First-principles data

Crystal, Symmetry, Case, Theory, Remark, Result
Mo3WIr2Cu2, "C222, No. 21", -, vdW-DF-C09, -, density of states within about 0.4 eV of the Fermi level 0.955 states/eV per atom
W3RuCN, "C2, No. 5", -, SOGGA, -, density of states within about 0.4 eV of the Fermi level 0.513 states/eV per atom
Hf5NbAu2, "P-4m2, No. 115", -, r2SCAN, -, density of states within about 0.4 eV of the Fermi level 0.752 states/eV per atom; highest zone-centre vibration of the computed cell 246.2 cm⁻¹; energy of mixing from Nb3Au and Hf3Au in the Pm-3n structure -21.05 meV/atom
KNa3N4Cl2, Cm, -, r2SCAN, -, density of states within about 0.4 eV of the Fermi level 0.423 states/eV per atom; highest zone-centre vibration of the computed cell 1919 cm⁻¹; energy of mixing from K2N2Cl and Na2N2Cl in the C2/m structure 15.22 meV/atom
CaMg2Y3Te3Se3, Cm, -, PBEsol, -, density of states within about 0.4 eV of the Fermi level 0.439 states/eV per atom; shear modulus (Hill average) 32.72 GPa; Young's modulus (Hill average) 82.90 GPa; highest zone-centre vibration of the computed cell 215.1 cm⁻¹; energy of mixing from CaYTeSe and MgYTeSe in the R3m structure 8.322 meV/atom; Poisson's ratio (Hill average) 0.267
Cu2PdSn, "P4/mmm, No. 123", -, vdW-DF-cx, -, density of states within about 0.4 eV of the Fermi level 0.384 states/eV per atom
TaVNi6, "Cmmm, No. 65", -, WC, -, density of states within about 0.4 eV of the Fermi level 0.664 states/eV per atom
Rh2PdAuNi4Ge4, "I4mm, No. 107", -, HSEsol, -, density of states within about 0.4 eV of the Fermi level 0.175 states/eV per atom
RhCdIn, "Imma, No. 74", -, PBEsol, -, density of states within about 0.4 eV of the Fermi level 0.354 states/eV per atom; shear modulus (Hill average) 49.88 GPa; Young's modulus (Hill average) 129.8 GPa; highest zone-centre vibration of the computed cell 238.1 cm⁻¹; energy of mixing from RhIn2 and RhCd2 in the I4/mcm structure -45.02 meV/atom; Poisson's ratio (Hill average) 0.301
NbAgCoNi3, R3m, -, PBEsol, -, density of states within about 0.4 eV of the Fermi level 0.905 states/eV per atom; shear modulus (Hill average) 107.3 GPa; Young's modulus (Hill average) 278.1 GPa; highest zone-centre vibration of the computed cell 408.1 cm⁻¹; energy of mixing from NbAgCo4 and NbAgNi4 in the F-43m structure 8.577 meV/atom; Poisson's ratio (Hill average) 0.295
NbVIr2O8, "Immm, No. 71", -, r2SCAN, -, density of states within about 0.4 eV of the Fermi level 0.319 states/eV per atom; spin polarisation near the Fermi level 24.67 %; largest spin moment on one atom 1.060 μB
PdCd2, I4/mcm, -, rSCAN, -, density of states within about 0.4 eV of the Fermi level 0.297 states/eV per atom
Hf3ZrTi2Au3Cu3, "Cmm2, No. 35", -, HSE06, -, density of states within about 0.4 eV of the Fermi level 0.424 states/eV per atom
Mg6Cu2AuBi3, Immm, -, PBEsol, doubtful, density of states within about 0.4 eV of the Fermi level 0.365 states/eV per atom
Mg3Sn3S4Se2, "P3m1, No. 156", -, PBEsol, -, density of states within about 0.4 eV of the Fermi level 0.111 states/eV per atom; shear modulus (Hill average) 30.19 GPa; Young's modulus (Hill average) 78.03 GPa; elastic constant C11 90.74 GPa; elastic constant C12 34.03 GPa; elastic constant C13 53.96 GPa
Ni4InSn7, "Amm2, No. 38", -, r2SCAN+rVV10, -, density of states within about 0.4 eV of the Fermi level 0.398 states/eV per atom
Cd2TaAlB8, P6/mmm, on the lattice of Mg2TaAlB8, r2SCAN, -, density of states within about 0.4 eV of the Fermi level 0.149 states/eV per atom
A15 W3Si, -, -, PBEsol+SOC, -, density of states within about 0.4 eV of the Fermi level 0.427 states/eV per atom
CrWPt8Pd2, "Fmmm, No. 69", -, PBEsol, -, density of states within about 0.4 eV of the Fermi level 1.062 states/eV per atom; spin polarisation near the Fermi level 11.63 %; shear modulus (Hill average) 104.3 GPa; Young's modulus (Hill average) 277.1 GPa; highest zone-centre vibration of the computed cell 220.0 cm⁻¹; largest spin moment on one atom 1.714 μB
Sc3CoAl3Ge2, "P-62m, No. 189", -, SCAN, -, density of states within about 0.4 eV of the Fermi level 0.332 states/eV per atom
Al6N2P2SbAs, "P1, No. 1", -, r2SCAN+SOC, -, density of states within about 0.4 eV of the Fermi level 0.048 states/eV per atom
LiZrSe2, P-3m1, -, rSCAN, -, density of states within about 0.4 eV of the Fermi level 0.406 states/eV per atom
NbW3S8, "C2/m, No. 12", -, LDA, -, density of states within about 0.4 eV of the Fermi level 0.390 states/eV per atom
Ge4Sn2SiC, "Pm, No. 6", -, MS-B86bl, -, density of states within about 0.4 eV of the Fermi level 0.199 states/eV per atom
Ta3TiCo2, "Fmm2, No. 42", -, r2SCAN, -, density of states within about 0.4 eV of the Fermi level 0.971 states/eV per atom; highest zone-centre vibration of the computed cell 310.9 cm⁻¹; energy of mixing from Ta2Co and Ti2Co in the I4/mcm structure 9.368 meV/atom
InGaAlSbP4, "Pm, No. 6", -, LAK, -, density of states within about 0.4 eV of the Fermi level 0.104 states/eV per atom
V5Cu, "P2/m, No. 10", -, r2SCAN, -, density of states within about 0.4 eV of the Fermi level 1.118 states/eV per atom; highest zone-centre vibration of the computed cell 296.7 cm⁻¹
MoWS6, "C2/m, No. 12", -, GFN1-xTB (tight binding), -, density of states within about 0.4 eV of the Fermi level 0.540 states/eV per atom; shear modulus (Hill average) 43.08 GPa; Young's modulus (Hill average) 107.4 GPa; highest zone-centre vibration of the computed cell 446.5 cm⁻¹; Poisson's ratio (Hill average) 0.246; longitudinal speed of sound in a polycrystal 5.025 km/s
Hf5TiIn2, C222, -, HSE06, "doubtful: the average over energy may be far from the value at the Fermi level itself, and can even change the other way", density of states within about 0.4 eV of the Fermi level 0.624 states/eV per atom
Co4Pt, "I4/m, No. 87", -, r2SCAN, -, density of states within about 0.4 eV of the Fermi level 0.889 states/eV per atom; spin polarisation near the Fermi level -72.31 %; largest spin moment on one atom 2.025 μB
LaCdSi, "Cmcm, No. 63", -, HSE06, -, density of states within about 0.4 eV of the Fermi level 0.535 states/eV per atom
Y4HfZr3Sb4, C2/m, -, r2SCAN+rVV10, -, density of states within about 0.4 eV of the Fermi level 0.882 states/eV per atom; energy of mixing from YZrSb and YHfSb in the I4/mmm structure 0.086 meV/atom